{"formula": "rhombohedral perovskite potassium niobate", "case": "(11-20) plane strained biaxially by -4.5%, remaining dimensions unchanged", "xc": "LDA", "electron band mass [m_e]": 0.38}